We ran HISS+SOC on trigonal BaY₃Al₈ (space group #156) and found that its calculated bandgap energy is 0.00 eV.